Computed values

hybrid DFT (HSE06) gives Y₃Ni₆Ga₂ in #229 (r2SCAN-relaxed structure) a ballistic conductance per unit area across the (001) plane of 0.300 ×10¹⁵ S/m², a ballistic conductance per unit area across the (110) plane of 0.307 ×10¹⁵ S/m² and a ballistic conductance per unit area across the (111) plane of 0.311 ×10¹⁵ S/m². DFT (r2SCAN) predicts that the recoil ejection of F from the surface of hydrogen-terminated silicon (111) surface (one H per topmost atom) after replacing 0.9 hydrogen atoms per square nanometer with fluorine (F recoil perpendicular to and away from the surface, outermost site, 1 F–Si surface bond, cell area 1.15 nm², 0 K) (remark: Bader's method divides the host's own bonds unreliably) has a mean Bader charge on the bonded Si neighbors before the kick of 0.65 e. DFT (r2SCAN) predicts that a Zn atom (bonded to 3 O and 1 H; to 4 O without the defect; 1.83 Å from the defect) at an O vacancy holding two H (charge 0; as two H on metals; the missing O was bonded to 1 In, 1 Ga and 2 Zn; nearest metals Ga at 1.9 Å, Zn at 2.1 Å, Zn at 3.1 Å, In at 3.3 Å and In at 3.4 Å) in amorphous InGaZnO4 (cooled at 270 K/ps) (remark: such values missed their lab check; a learned potential made the glass; includes a lasting rearrangement of the glass) has a ⁶⁷Zn quadrupole coupling constant (C_Q) of -22.1 MHz and a quadrupole asymmetry parameter η of 0.89. DFT (PBEsol) gives C at the (101̄3)[12̄10] symmetric tilt grain boundary in hcp Ru (solute coverage 1.5 atoms/nm²) (remark: the same calculation in r2SCAN missed its lab check) a segregation energy at the most stable site, relative to the most stable site in bulk Ru (negative = bound) of -1.43 eV. r²SCAN+rVV10//rev-vdW-DF2 gives the (210) HfSi surface in #62 (outer planes as cut: Hf2/Hf2/Si2/Si2 at depths of 0.0/0.5/0.7/2.4 Å, axes: 6.9 × 3.8 × 5.2 Å) (remark: not checked against measurements) a surface formation energy (at mid-range chemical potentials) of 3.27 J/m2. HSE06 ΔSCF gives a Si atom (bonded to 4 O at 1.58 to 1.78 Å; 2.9 Å from the defect's centre; 0.5 Å into the amorphous SiO2 from the interface) at an O vacancy (charge +2; 1.7 Å into the amorphous SiO2 from the interface) in a stack of Al₂O₃ on SiO₂ (both amorphous) (remark: atoms' shifts narrowly missed their lab check; one small model of the interface; atoms move off their sites; not converged with the cell's size; the frozen core made Si's shifts 12% too large in test molecules) a Si 2p core-level shift relative to the same atom in the defect-free structure of 1.94 eV. transition-state theory on r²SCAN+rVV10 (no better than guessing on published processes) predicts that the initial uptake of GeCl4 with no inhibitor on bare Ge(100), with buckled dimers (p(2×2)) versus amorphous SiO2 with 4.1 OH per nm² (precursor at 10 Pa) (remark: this method missed its lab check on sticking probabilities; first steps on ideal surfaces, not a film's selectivity; one patch of a glass that a learned potential made; the reference surface relaxed to a lower form; the slab has a lower form; this approach missed its lab check on selectivity; uptake on SiO2 may be too high) has a number of orders of magnitude by which the uptake rate on bare Ge exceeds that on SiO₂ at 400 °C of 4.9, a number of orders of magnitude by which the uptake rate on bare Ge exceeds that on SiO₂ at 500 °C of 4.3 and a number of orders of magnitude by which the uptake rate on bare Ge exceeds that on SiO₂ at 600 °C of 3.9. transition-state theory on r²SCAN+rVV10 gives the reaction Ru(tmm)(CO)3 → Ru(tmm)(CO)2* + CO (Ru(tmm)(CO)3 = tricarbonyl(trimethylenemethane)ruthenium) at a full inhibitor layer of acetic acid (bound by AcOH + OH* → C2H3O2* + H2O; 3.4 per nm²) on amorphous SiO2 with 4.1 OH per nm² (1.45 nm² cell, gas at 10 Pa) (remark: not checked against measurements; from a constrained structure, not a true saddle; one patch of a glass that a learned potential made; the constraint may raise the top; the slab has a lower form; with estimated vibrations) a log10(r_net / s⁻¹) per site at 150 °C, competing reactions neglected of -19.6, a log10(r_net / s⁻¹) per site at 250 °C, competing reactions neglected of -16.2 and a log10(r_net / s⁻¹) per site at 350 °C, competing reactions neglected of -13.9. optB88-vdW//rev-vdW-DF2 predicts that the reaction TiCp(NH)Cl* → TiCp(NH)* + Cl* on N/Ti-terminated TiN(100) (remark: the same calculation in rev-vdW-DF2 missed its lab check) has a forward barrier E_a,fwd, referenced to the adsorbed reactant of 1.05 eV. r²SCAN+rVV10 gives monoclinic Hf₀.₅Zr₀.₅O₂, space group P21/c, doped with aluminum (12.5% of cation sites) and containing 3.12% compensating oxygen vacancies (in-plane cell vectors of the polar phase's (111) plane scaled by 0% biaxial strain, own orientation of lowest energy, one special quasi-random Hf₁₄Zr₁₄Al₄O₆₂ cell) (remark: not checked against measurements; the monoclinic phase is strongly distorted) a shortest lattice parameter of the pseudocubic cell of 5.050 angstrom, a length of the middle pseudocubic axis of 5.106 angstrom and a longest pseudocubic lattice constant of 5.360 angstrom. r²SCAN on r²SCAN+rVV10 geometries predicts that a surface F atom (bonded to Ge; level with the surface's top heavy atom; one of 6 alike) of fluorinated rutile GeO2(110), with 5.6 terminal F and 5.6 bridging F per nm² has a net Bader charge of the fluorine atom in the ground state of -0.69 e and a final-state Bader charge of F, including the core-hole charge of 0.04 e. hybrid DFT (HSE06) gives a Si atom (bonded to 4 O at 1.61 to 1.64 Å; 4.0 Å into the amorphous SiO2 from the interface) in a stack of SiO2 on 3C-SiC(001) (remark: one small model of the interface) a ground-state intrinsic atomic orbital (IAO) charge on the silicon atom of 1.85 e. HSE06 on r²SCAN geometries gives a Ga atom (bonded to 4 O at 1.83 to 1.86 Å) in amorphous oxide with a metal composition of In:Ga:Zn = 4:1:1 (non-defective cell, melt-quench realization 3) (remark: such values missed their lab check; a learned potential made the glass) a nuclear quadrupole coupling constant C_Q of ⁷¹Ga of -17.2 MHz. r²SCAN+rVV10 predicts that In-substituted anatase TiO₂ with 2 In on the Ti sublattice and 1 vacancy on the O sublattice per 8 f.u. (minimum-energy configuration among those examined, symmetry P1, at zero applied stress) (remark: not checked against measurements; the anatase cell is probably only metastable; the anatase cell is partly reconstructed) has an average Ti bond length of 1.904 angstrom, a minimum first-shell bond length R_min of Ti of 1.696 angstrom, an effective CN of Ti atoms of 4.8, a greatest distance of any Ti atom from its ideal site of 0.68 angstrom, an average In bond length of 2.154 angstrom and a minimum first-shell bond length R_min of In of 2.053 angstrom. LAK on r²SCAN geometries predicts that an O atom (bonded to 2 In and 1 Ga; 3.99 Å from the defect) at an O vacancy (charge +2; the missing O was bonded to 3 In; nearest metals In at 2.3 Å, In at 2.5 Å, In at 2.6 Å, In at 2.6 Å and Ga at 3.5 Å) in amorphous In-Ga mixed oxide with a molar In-to-Ga ratio of 3:1 (remark: such values missed their lab check; a learned potential made the glass) has a nuclear quadrupole coupling constant C_Q of ¹⁷O of 5.21 MHz. RPBE gives the Σ9 (110) twist grain boundary in fcc Rh (remark: the same calculation in r2SCAN missed its lab check) a grain boundary energy of 1.511 J/m2. r²SCAN ΔSCF on r²SCAN+rVV10 geometries gives a surface Ir atom (bonded to 9 Ir, and to N of the adsorbate; 0.1 Å above the adsorbate-free surface's top heavy atom; one of 2 alike) beside intact adsorbed benzotriazole on bare Ir(111) (coverage 0.98 per nm²) (remark: its lab check passed, but had no case like this) an E_B(Ir 4f7/2) (E_F = 0, calibrated to one experimental line) of 60.55 eV, an iridium 4f7/2 core-electron binding energy shift (ΔCEBE) from the same level in the substrate of -0.26 eV, an initial-state Ir 4f7/2 chemical shift referenced to the substrate signal of -0.34 eV and a final-state term of ΔE_B(Ir 4f7/2) relative to the substrate peak of 0.08 eV. ωB97M-V/SMD//B3LYP-D4 with no outer waters predicts that the aqueous equilibrium [Sr(H2O)9]²⁺ + Cl⁻ ⇌ [SrCl(H2O)7]⁺ + 2 H2O (remark: this method missed its lab check; the method's mean absolute error on like measurements is 8.1 log units) has a base-10 logarithm of the binding constant K at 25 °C of 4.2 and a ΔG°_rxn(25 °C) of -23.9 kJ mol⁻¹. binary-encounter-Bethe (BEB) theory on Hartree-Fock orbitals with an ωB97M-V threshold gives gaseous SiH2(NHtBu)2 (name: bis(tert-butylamino)silane (BTBAS)) (remark: not checked against measurements) a Maxwell-averaged electron ionisation rate coefficient ⟨σv⟩ at T_e = 2 eV of 5.6e-16 m³/s, a Maxwell-averaged electron ionisation rate coefficient ⟨σv⟩ at T_e = 3 eV of 4.7e-15 m³/s, a Maxwell-averaged electron ionisation rate coefficient ⟨σv⟩ at T_e = 5 eV of 3.3e-14 m³/s and a Maxwell-averaged electron ionisation rate coefficient ⟨σv⟩ at T_e = 10 eV of 1.8e-13 m³/s. PBEsol on HSE06 geometries gives interstitial Li (Liᵢ) in baddeleyite-type HfO₂ (charge 0, spin 1/2, about C1 symmetry, nucleus: Li with 5 O at 1.82 to 2.11 Å and 2 Hf at 2.43 to 2.60 Å, part of the defect, 2.43 Å from the atom with the most spin) (remark: this charge is never the stable one) a contact hyperfine coupling to the lithium-7 nucleus of 0.45 MHz, a ⁷Li dipolar hyperfine coupling T (A∥ = a_iso + 2T) of 0.64 MHz, a nuclear quadrupole coupling constant of lithium-7 of -0.26 MHz and a spin density integrated over the atom's Voronoi cell of 0.009 electrons. HSE06 on r²SCAN geometries predicts that a Ga atom (bonded to 4 O; 3.58 Å from the defect) at an O vacancy (charge +2; the missing O was bonded to 1 In, 2 Ga and 1 Zn; nearest metals Ga at 2.4 Å, Zn at 2.5 Å, In at 2.5 Å, Ga at 2.8 Å and Ga at 3.6 Å) in amorphous oxide with a metal composition of In:Ga:Zn = 1:2:1 (remark: such values missed their lab check; a learned potential made the glass; the sign means little, as η is near 1) has a nuclear quadrupole coupling constant C_Q of ⁷¹Ga of 19.7 MHz. unimolecular rate theory on ωB97M(2)//PBE0-D3(BJ) gives gaseous AlH2(acac) (10 Pa in 100 Pa of N2, acac: acetylacetonate) (remark: the same calculation in ωB97M-V missed its lab check on main-group rates) a log10 of the total rate of unimolecular breakdown in one step, in s⁻¹, at 100 °C of -15.9, a log10 of the total rate of unimolecular breakdown in one step, in s⁻¹, at 200 °C of -9.8, a log10 of the total rate of unimolecular breakdown in one step, in s⁻¹, at 300 °C of -5.8, a log10 of the total rate of unimolecular breakdown in one step, in s⁻¹, at 400 °C of -3.0 and a temperature at which the total single-step unimolecular decomposition rate constant reaches 0.01 s⁻¹ of 445 °C. PBE0-D3(BJ)//ωB97X-D3(BJ) predicts that the reaction ZrH₂(g) + e⁻ → ZrH⁻(g) + H(g) (remark: not checked against measurements) has a reaction threshold energy from thermochemistry at 0 K of 2.25 eV. DFT (r2SCAN) gives a symmetric Σ5 [001] tilt grain boundary on the (310) plane of CsCl-type NiAl containing Ta in place of Ni (solute coverage 1.29 atoms/nm²) a shortest tantalum-nickel distance of 2.64 angstrom, a shortest tantalum-aluminum distance of 2.66 angstrom and a GB expansion along the plane normal, referenced to the clean GB of 0.12 angstrom. PBEsol ΔSCF on r²SCAN+rVV10 geometries predicts that a C atom (bonded to H, 2 C and Ru, and to Mo of the surface; one of 2 alike) of intact adsorbed RuCp2 on bare Mo(110) (coverage 0.89 per nm²) (remark: its lab check passed, but had no case like this; partly dissociated, with a bond stretched by over 18%) has an E_B(C 1s) (E_F = 0, calibrated to one experimental line) of 284.46 eV. r²SCAN+rVV10 gives a 4-atom Ir cluster on bare GaN(10-10) (lowest form found, unreacted with the surface) (remark: this method missed its lab check; a larger cell may hold a lower, longer shape; the flat form isn't level) an average adatom–adatom binding energy per atom of the cluster, isolated-adatom reference (positive = attractive) of 1.48 eV, an energy required to detach a single atom from the cluster onto the bare surface as an isolated adatom of 1.80 eV, an E/atom above the bulk metal of 2.32 eV, a binding energy per atom relative to free atoms (positive = bound) of 5.26 eV and a fragmentation energy into adsorbed clusters of 2 and 2 atoms of 1.85 eV. HSE06 (partly with r²SCAN force constants) + T-matrix and Boltzmann transport predicts that Na on the Al site (NaAl) in wurtzite AlN (direction-averaged, q = -2, n_def = 1e20 cm⁻³, carrier-phonon scattering not included) (remark: the same calculation in r2SCAN missed its lab check on dopants that give free carriers; the defect's scattering is probably a little low) has a relative reduction in κ_ph (300 K) of 49 % and an additional thermal resistivity at 300 K of 2.8 m K/kW. DFT (r2SCAN) gives an O atom (bonded to 3 In and 1 Ga; 3.25 Å from the defect) at interstitial H (charge +1; as a hydroxyl; nearest metals Ga at 2.4 Å, In at 2.7 Å, In at 2.8 Å, Ga at 3.1 Å and Ga at 3.3 Å) in amorphous In-Ga oxide (In:Ga = 1:1) (remark: such values missed their lab check; a learned potential made the glass) a nuclear quadrupole coupling constant C_Q of ¹⁷O of 3.38 MHz and a quadrupole asymmetry parameter η of 0.75. HSE06 on r²SCAN geometries gives an O atom (bonded to 4 In at 2.12 to 2.27 Å) in amorphous oxide with a metal composition of In:Ga:Zn = 3:1:1 (non-defective cell, melt-quench realization 1) (remark: such values missed their lab check; a learned potential made the glass) a nuclear quadrupole coupling constant C_Q of ¹⁷O of 2.28 MHz. harmonic transition-state theory on rev-vdW-DF2 gives the reaction Cu(acac)2* → Cu(acac)* + acac* on Al-terminated θ-CuAl2(001) precovered with 5.5 C2H5 per nm² (1.83 nm² cell, acac: acetylacetonate) (remark: this method missed its lab check on clean surfaces' barriers; the surface itself rearranges; it may split as it lands; the layer rearranges into a higher form than its reference, and a lower one may exist; getting through the layer probably has a higher barrier; may be too fast, as any rise to the separated fragments isn't counted) a log10(k_f/s⁻¹) at 200 °C of 9.5, a log10(k_f/s⁻¹) at 300 °C of 9.5 and a log10(k_f/s⁻¹) at 400 °C of 9.5. DFT (PBEsol) gives the band of the N-H stretch of hydrogen-bonded NH bonded to two Si (one mode per cell) at the reacting site after the step N-H* + SiH3(NiPr2) → N-SiH3* + HNiPr2 on β-Si₃N₄(0001) with 6.0 NH₂/nm² and 6.0 NH/nm² (A_cell = 1.5 nm²) (remark: not checked against measurements; the product may have lower forms; rough, from few k-points) an infrared intensity per cell, sum of the two in-plane polarizations of 1000 km/mol. r²SCAN+rVV10 gives HfCl4 adsorbed on a full inhibitor layer of trimethylamine (bound by NMe3 → C3H8N* + ½ H2; 3.4 per nm²) on clean W(110) surface (slab cell with a surface area of 1.48 nm²) (remark: not checked against measurements; it binds more strongly between the inhibitors) a ΔE_ads for the molecularly adsorbed state (negative = stable) of -0.52 eV.